DFT results

When BaCu₂S₂(001) (Pnma)/CaMg₂Sb₂(0001) (P3̄m1) is calculated with r2SCAN+rVV10, the interface dipole is 1.57 eV.
When Ga₄PtRh₅ in P4/mmm is calculated with r²SCAN (remark: metallic, and in good metals electrons carry most of the heat), the bulk over shear modulus is 2.66, the longitudinal sound speed is 5.23 km/s, the transverse sound speed is 2.61 km/s, the mean sound speed is 2.93 km/s, the Debye temperature is 364 K and the minimum lattice thermal conductivity is 1.0 W/(m K).
We ran r2SCAN + spin-orbit coupling on SnBS3 in P21/c and found that its undoped conductivity over relaxation time (best conducting, 900 K) is 0.00017 ×10¹⁸ per Ω m s, its undoped conductivity over relaxation time (second, 900 K) is 8.4e-05 ×10¹⁸ per Ω m s and its undoped conductivity over relaxation time (third, 900 K) is 2.4e-05 ×10¹⁸ per Ω m s.
We ran r²SCAN on InHf₂P₃O₁₂ in R3̄c (at 300 K) and found that its median free path (heat carriers) is 1.6 nm and its median lifetime (heat carriers) is 0.86 ps.
We ran r2SCAN + spin-orbit coupling on Fe2SnI8 in C2/m and found that its orbital moments (spins along [0.15 0 1], Fe) is 0.131 μB.
When CuPt₆Rh₅ in Immm is calculated with r2SCAN + spin-orbit coupling, the orbital moments (spins along b, Cu) is -0.003 μB and the orbital moments (spins along a, Cu) is -0.004 μB.
We ran r2SCAN+rVV10 with HSE06 band edges on HfZrO₄(001) (P1̄) [baddeleyite (001)] grown on Bi₂GeTe₄(0001) (R3̄m) (remark: this method missed its lab check) and found that its conduction offset (film less substrate) is 2.28 eV.
When HgCu₂GeSe₂S₂ in C2 is calculated with r²SCAN, the rms displacement along one axis at 298 K (Cu) is 0.134 Å, the rms displacement along one axis at 298 K (Hg) is 0.146 Å, the rms displacement along one axis at 298 K (Ge) is 0.092 Å, the rms displacement along one axis at 298 K (Se) is 0.102 Å and the rms displacement along one axis at 298 K (S) is 0.102 Å.
We ran r2SCAN+rVV10 on Ba4Pt in Cmce and found that its mean Bader basin volume (Ba) is 53.6 Å³ and its mean Bader basin volume (Pt) is 48.4 Å³.
When La2NiBeI in P-6m2 is calculated with r2SCAN+rVV10, the field gradient Vzz (La) is -2.71 ×10²¹ V/m², the field gradient's asymmetry (La) is 0.00, the quadrupole coupling size (La) is 13.5 MHz and the highest NQR line (La) is 2.89 MHz.
We ran r²SCAN on amorphous SrO on SiGe (remark: a learned potential made the glass; this method failed its lab check) and found that its insulator density is 4.264 g/cm³ and its insulator's optical permittivity is 3.365.
When RhFe₄ in R3̄m is calculated with r2SCAN + spin-orbit coupling, the magnetic anisotropy energy is -0.021 meV per magnetic atom.
We ran r2SCAN+rVV10 on EuOI in P4/nmm and found that its formation energy with spin-orbit coupling is -2.556 eV/atom and its states at Fermi level with spin-orbit coupling is 0.74 per eV per atom.
When the 193Ir Mössbauer spectrum of Ti3V3Ir2 in R32 is calculated with r²SCAN, the quadrupole splitting (Ir) is -0.12 mm/s, the field gradient Vzz (Ir) is -0.80 ×10²¹ V/m² and the field gradient's asymmetry (Ir) is 0.00.
When SrHg2Sn2 in C2/m is calculated with r2SCAN + spin-orbit coupling (remark: The undoped crystal's own electrons and holes change the coefficient by 10 μV/K or more up to 10²¹ per cm³ at 300 K, up to 10²¹ at 600 K and up to 10²¹ at 900 K, and the second set's often at heavier doping and lower temperature too. Those values, of which some even have their sign reversed, hang on the overlap, and on giving electrons and holes the same relaxation time. r2SCAN can close a real gap), the undoped Seebeck coefficient (third, 300 K) is 0 μV/K, the undoped Seebeck coefficient (third, 600 K) is -3 μV/K and the undoped Seebeck coefficient (third, 900 K) is -3 μV/K.
When AlAuAg in Cmcm is calculated with r²SCAN, the field gradient Vzz (Au) is 6.93 ×10²¹ V/m², the field gradient's asymmetry (Au) is 0.62, the quadrupole coupling size (Au) is 91.6 MHz and the highest NQR line (Au) is 48.6 MHz.